DFT results

Task: estimate the HSE06 result for lithium rubidium sulfate (RbLiSO<sub>4</sub>) (space group I-4).
Answer: magnetic moment 0.00 μB/atom